Computed values

When rhombohedral Tl4Ca3 (#148) is calculated with r2SCAN, the B0 is 36 GPa.
We ran r2SCAN on trigonal Co4Fe3Ge2 (#164) and found that its B0 is 179 GPa.
We ran r2SCAN on tetragonal AuRb2I4 (#123) and found that its B0 is 9 GPa.
We ran r2SCAN on CuPt-ordered GaAs0.5P0.5 and found that its B0 is 80 GPa.
We ran r2SCAN+D4 on trigonal tungsten sulfoselenide (#164) and found that its B0 is 54 GPa.
When tetragonal Fe2ErB2 (#139) is calculated with r2SCAN, the B0 is 171 GPa.
We ran r2SCAN on hexagonal AuSi (#194) and found that its B0 is 115 GPa.
We ran r2SCAN on cubic Sn7Fe3 (#229) and found that its B0 is 59 GPa.